Calculated properties

Calculations on Mg3WO6 in R-3 with DFT-HSE06 yield a calculated energy band gap of 4.92 eV.

With DFT-HSE06, we obtain for La4 O5 Te1 in P3̄m1 a calculated energy band gap of 2.02 eV.

With DFT-HSE06, we obtain for Ba2Sr4Al3Sb3O18 in P-3m1 a calculated energy band gap of 4.58 eV.

With r²SCAN+rVV10, we obtain for RuSiTe in P21/c a calculated energy band gap of 0.00 eV.

Calculations on Si in P3̄1m with DFT-HSE06 yield a calculated energy band gap of 1.25 eV. When Si (Fd-3m) is measured, the band gap is 1.1 eV (bulk).

With DFT-HSE06, we obtain for Ag2 O5 Sr4 in C2/m a calculated energy band gap of 3.25 eV.

Calculations on BiRuSe in P21/c with DFT-HSE06 yield a calculated energy band gap of 0.94 eV.

Calculations on Ca1 Ga1 N4 P1 Sr1 in I4̄ with DFT-HSE06 yield a calculated energy band gap of 4.85 eV.

With DFT-r2SCAN, we obtain for In1 Na2 S4 Sc1 in R3̄m a calculated energy band gap of 2.22 eV.

With DD-RSH-CAM with spin-orbit coupling, we obtain for chalcopyrite BeGeAs₂ a calculated energy band gap of 1.17 eV.

With PBE0, we obtain for Ca15 O32 Si7 Tl1 Y1 in Pm a calculated energy band gap of 5.31 eV.

With DD-r²SCANH, we obtain for MgTiN2 in Pnma a calculated energy band gap of 1.78 eV.